Computed values

Crystal	Symmetry	Functional	Result
Ar2Hg	P-3m1	r2SCAN+D4, averaged at 300 K	average effective mass of holes 0.69 m₀
Ba1 Li1 Lu1 S3	C2/m, monoclinic	DFT-r2SCAN	atomic volume 23.5 Å3/atom
Be3 F10 K2 Li2	P21212, orthorhombic	r2SCAN+rVV10	theoretical density 2.02 g cm⁻³; energy relative to the most stable decomposition products 49 meV per atom; crystal binding energy relative to isolated atoms 4.85 eV/atom
delafossite LaCuO2	R-3m	DFT-r2SCAN	largest principal effective mass of holes 6.01 m₀; splitting between the top two valence bands at the VBM 0.00 eV; minimum interband spacing to the next-higher band over near-edge electron states 1.56 eV; smallest energy separation to the next band among states near the valence band maximum 0.00 eV; splitting between the spin-up and spin-down conduction band minima 0.00 eV; splitting between the spin-up and spin-down valence band maxima 0.00 eV
Pt2 Sb2 Sr1 Y1	P-3m1, trigonal	phonons alone in r2SCAN, at 300 K	electron mean free path λ at 300 K (r2SCAN) 8.5 nm
Ag3 B1 H4 K2	P-3, trigonal	r2SCAN+rVV10	smallest principal plasma frequency ħω_p 0.07 eV; solar absorptance αs (flat surface) 33 %; −ε′/ε″ (633 nm) 0.56; R at 633 nm 71 %; visible light transmission (VLT) at 10 nm film thickness 79 %; absolute reflectance anisotropy between polarizations at 633 nm 60 points
H1 P1 Ru1 Sr1	P4/nmm, tetragonal	a learned potential, at 300 K with vibrations, on a structure that the potential relaxed and DFT didn't	V(300 K) from an ML potential including phonons 17.08 Å3/atom
Mo1 Sb1 Ti4	P4/mmm, tetragonal	DFT-r2SCAN	atomic volume 17.2 Å3/atom